DFT results

Ge1 K2 Te4 Zn1 (I$\bar{4}$2m) by evGW0 from r2SCAN => minimum direct band gap (evGW0) 1.85 eV